ordered Sc0.6In0.4N (space group No. 12) by DFT-PBEsol -> ΔEf -1.2 eV atom⁻¹